Formula  Symmetry  System  Functional  Result
cubic Cs2NaAlF6  Fm-3m  (110) surface, 9.1 Å film  HSE06  mean distance to the nearest neighbour 2.090 Å; distance between the film's outermost nuclei 8.483 Å; shortest distance between two atoms 1.762 Å
NiCu4  -  thin (110)-oriented layer, roughly 8 Å in thickness, a {210} face of the cubic parent, outermost copper substituted with iridium  GGA-PBEsol  mean distance to the nearest neighbour 2.445 Å; height between the outermost atoms 7.006 Å; distance from a replaced site to the nearest atom of the rest of the film 2.429 Å